## clean bixbyite In$_{2}$O$_{3}$(111) surface, surface In atom (bonded to 5 O, and to Cl of the adsorbate; 0.8 Å below the adsorbate-free surface's top heavy atom) beside reacted HfCl4 (split into Cl3Hf (on In and O) and Cl (on In)), surface concentration Γ = 0.56 nm⁻²
HSE06 ΔSCF on r²SCAN+rVV10 geometries results
remark: its lab check passed, but had no case like this; other products may be lower
In 3d5/2 CLS relative to the substrate component: -0.10 eV

## clean rutile-TiO$_{2}$(110) slab, In atom (in C2H6In; bonded to 2 C, and to 2 O of the surface) of the adsorbed product of the step InMe3 → InMe2* + Me*, surface concentration Γ = 0.87 nm⁻²
r²SCAN ΔSCF on r²SCAN+rVV10 geometries results
remark: not checked against measurements; the product may have lower forms
core-level shift (CLS) of In 3d5/2 relative to indium coordinated by 3 C in a free trimethylindium molecule: 0.10 eV
ΔBE_initial(In 3d5/2) vs. In bonded to 3 C in gaseous InMe3: 1.43 eV
ΔBE_FS of In 3d5/2 relative to In bonded to 3 C in gaseous TMIn: -1.33 eV

## bare InP(110), surface In atom (bonded to 3 P, and to O of the adsorbate; 0.5 Å below the adsorbate-free surface's top heavy atom) beside intact adsorbed H2O, coverage 0.68 per nm²
HSE06 ΔSCF on r²SCAN+rVV10 geometries results
remark: its lab check passed, but had no case like this
In 3d5/2 CLS relative to the substrate component: 0.15 eV

## α-cristobalite SiO2(101) with 4.9 single silanols per nm², In atom (bonded to 3 Br, and to O of the surface) of intact adsorbed InBr3, coverage 0.61 per nm²
HSE06 ΔSCF on r²SCAN+rVV10 geometries results
remark: not checked against measurements
In 3d5/2 chemical shift referenced to the indium atom bonded to 3 Br in the free InBr$_{3}$ molecule: -1.28 eV

## amorphous InGaZnO4 with 6.9 OH per nm², surface In atom (bonded to 4 O; 4.3 Å below the adsorbate-free surface's top heavy atom) beside the adsorbed product of the step O-H* + O-AlMe(OiPr)* → (O)2Al(OiPr)* + CH4 (earlier: AlMe2(OiPr) monomer binds at O-H and loses Me as CH4), coverage 0.86 per nm²
PBEsol ΔSCF on r²SCAN+rVV10 geometries results
remark: its lab check passed, but had no case like this; one small patch, and a learned potential made the glass; the surface is metastable, as it has a lower form; the product may have lower forms
In 3d5/2 CLS relative to the substrate component: -0.06 eV

## hydroxylated monoclinic HfO2(-111), with 2.3 terminal OH, 2.3 bridging OH and 2.3 H2O per nm², In atom (in C2H6In; bonded to 2 C, and to 2 O of the surface) of the adsorbed product of the step O-H* + InMe3 → O-InMe2* + CH4, coverage 0.76 per nm²
PBEsol ΔSCF on r²SCAN+rVV10 geometries results
remark: not checked against measurements; the product may have lower forms
core-level shift (CLS) of In 3d5/2 relative to indium coordinated by 3 C in a free trimethylindium molecule: -1.12 eV

## bare In0.5Ga0.5As(110), surface In atom (bonded to 3 As, and to O of the adsorbate; 0.5 Å below the adsorbate-free surface's top heavy atom) beside intact adsorbed O2, coverage 0.69 per nm²
r²SCAN ΔSCF on r²SCAN+rVV10 geometries results
remark: its lab check passed, but had no case like this; the alloy is an ordered stand-in; a bond of the surface opens
In 3d5/2 CLS relative to the substrate component: 0.25 eV
initial-state term of ΔE$_{B}$(In 3d5/2) relative to the substrate line: 0.00 eV
final-state contribution to the In 3d5/2 core-level shift relative to the substrate peak: 0.25 eV

## hydroxylated rutile SnO2(110), with 4.7 terminal OH and 4.7 bridging OH per nm², In atom (in CH4InO; bonded to O and C, and to 2 O of the surface) of the adsorbed product of the step O-InMe2* + H2O → O-InMe(OH)* + CH4 (earlier: InMe3 binds at O-H and loses Me as CH4), coverage 0.78 per nm²
PBEsol ΔSCF on r²SCAN+rVV10 geometries results
remark: not checked against measurements; the product may have lower forms
core-level shift (CLS) of In 3d5/2 relative to indium coordinated by 3 C in a free trimethylindium molecule: 0.00 eV